With HSE06, we obtain for Ti₂N₂O (Cmc2₁) a calculated lowest direct band-gap energy E_dir of 3.287 eV.
Experimentally, SiC (β, cubic, F-43m) has a formation enthalpy of -0.338 eV/atom (298 K). With r2SCAN, we obtain for B1 silicon carbide (remark: doubtful: it includes the strain energy of another functional's geometry) a formation energy of 0.52 eV atom⁻¹.